With r2SCAN meta-GGA, we obtain for pyrochlore Ta₂Cd₂O₇ a heat of formation of -2.52 eV atom⁻¹.
With r2SCAN meta-GGA, we obtain for Sb₂CrS₆ in C2/m (remark: doubtful: it includes the strain energy of another functional's geometry) a heat of formation of -0.43 eV atom⁻¹.
With r2SCAN+D3(BJ)+SOC, we obtain for HfZnN₂ in I4̄2d (remark: doubtful: it includes the strain energy of another functional's geometry) a heat of formation of -1.11 eV atom⁻¹.
With SevenNet-l3i5 (machine-learned potential), we obtain for GaPdZr₂ in P4/mmm (remark: doubtful: it relaxed to a cell whose proportions differ from the given one's by over 8%) a heat of formation of -0.63 eV atom⁻¹.
Calculations on TaZrSi in I4/mmm with DFT-LDA (remark: doubtful: it includes the strain energy of another functional's geometry) yield a heat of formation of -0.75 eV atom⁻¹.
Calculations on Ir₂Si in Pnma with N12 yield a heat of formation of -0.61 eV atom⁻¹.
With optB88-vdW, we obtain for a 2D form of ReMoS₃Se in Cm (1 layer) (remark: doubtful: it includes the strain energy of another functional's geometry) a heat of formation of -0.59 eV atom⁻¹.
With r2SCAN meta-GGA, we obtain for SnAuBa in P6₃/mmc a heat of formation of -0.77 eV atom⁻¹.
Calculations on GaSb in I4̄m2 with HSE06 hybrid DFT (remark: doubtful: it includes the strain energy of another functional's geometry) yield a heat of formation of 0.03 eV atom⁻¹. In experiments on GaSb (zincblende, F-43m), the formation enthalpy is -43.9 kJ/mol (300 K).
With r2SCAN meta-GGA, we obtain for ZrBaP₂ in R3̄m a heat of formation of -1.36 eV atom⁻¹.
Calculations on MoTa₃ in Pmma with r2SCAN meta-GGA yield a heat of formation of -0.10 eV atom⁻¹.
Calculations on GaIn₂Cu₃Se₆ in C2 with GGA-PBEsol yield a heat of formation of -0.43 eV atom⁻¹.
With r2SCAN meta-GGA, we obtain for NbMo3As6 in Cm a heat of formation of -0.37 eV atom⁻¹.
With rMS-RPBEl, we obtain for Ag₂Au₃ in I4/mmm (remark: doubtful: it includes the strain energy of another functional's geometry) a heat of formation of -0.05 eV atom⁻¹.
Calculations on BiCuO₃ in P2₁/c with r2SCAN+D3(BJ)-ATM yield a heat of formation of -0.95 eV atom⁻¹.
With rVV10, we obtain for Mg2NiBr6 in C2/m a heat of formation of -1.40 eV atom⁻¹.
With r2SCAN+SOC, we obtain for ZnPtSr₂ in P2₁/m (remark: doubtful: it includes the strain energy of another functional's geometry) a heat of formation of -0.62 eV atom⁻¹.
Calculations on TaPdF₆ in C2/m with rVV10 yield a heat of formation of -2.60 eV atom⁻¹.
With r2SCAN meta-GGA, we obtain for MgIn2S2Te2 in C2 a heat of formation of -0.81 eV atom⁻¹.
With HSE06 hybrid DFT, we obtain for RuO3 in P6322 (remark: doubtful: it includes the strain energy of another functional's geometry) a heat of formation of -0.43 eV atom⁻¹.
With optB86b-vdW, we obtain for Co₃Fe₅B₈ in Pmm2 (remark: doubtful: it includes the strain energy of another functional's geometry) a heat of formation of -0.39 eV atom⁻¹.
With HSE06 hybrid DFT, we obtain for GaZnNb in P4/nmm (remark: doubtful: it includes the strain energy of another functional's geometry) a heat of formation of -0.25 eV atom⁻¹.
Calculations on PbScIO₆ in P312 with r2SCAN meta-GGA (remark: doubtful) yield a heat of formation of -1.66 eV atom⁻¹.
With HSE06 hybrid DFT, we obtain for Cu₂Pd₇Ni in Amm2 (remark: doubtful) a heat of formation of -0.16 eV atom⁻¹.